Computed values

Hf3Ti2In3 in P63/mcm, hexagonal, substitutional Mg impurity at the In site (MgIn), Mg doping level: 8.33%
functional: HSE12
density of states within about 0.4 eV of the Fermi level: 0.636 states/eV per atom

In4Ga3Sb7 in Imm2, neutral Sb vacancy (site 7 of 7), 28-atom cell, from the pure elements
functional: optPBE-vdW
remark: doubtful: it includes the strain energy of another functional's geometry
defect formation energy: 1.60 eV